Calculated properties

crystal & space group & theory & theoretical bandgap energy [eV] \\
\hline
SnAlMo$_6$ & Pm-3, No. 200 & SCAN & 0.00 \\